Calculated properties

rSCAN predicts that the (010) facet of SnGe4Se2Te3 in Cm (film thickness 8.2 Å) has an electron affinity (EA) of 4.09 eV.
PW91 gives the (010) facet of disilicon dinitride oxide in Cmc2_1 (film thickness 11.0 Å) an electron affinity (EA) of 3.46 eV.